H-atom loss on electron ionization of gaseous C2H3 (products: CH2C⁺ + H + 2 e⁻), parent molecule: vinyl radical by CCSD(T)//ωB97X-D3(BJ) (remark: not checked against measurements) -> thermodynamic threshold energy at 0 K 14.66 eV
RuCl3⁺ + OH⁻ channel in the electron-impact ion-pair dissociation of gas-phase RuCl3(OH) by B2GP-PLYP-D3(BJ)//ωB97X-D3(BJ) (remark: not checked against measurements) -> thermodynamic threshold energy at 0 K 10.33 eV